First-principles data

InAl₂PAs₂ in #44 was studied in GW (G0W0@PBE) (remark: doubtful: differences from other cells or methods may come from unequal k-meshes, smearings or other settings), where its computed bandgap energy equals 2.09 eV.